We ran PBEsol+SOC on Mn2Fe2PdNi5 in Pmmm and found that its electronic density of states near the Fermi level (within about 0.4 eV) is 1.157 states/eV per atom, its largest on-site spin moment is 3.027 μB and its largest magnitude of the atomic orbital moment μL is 0.053 μB.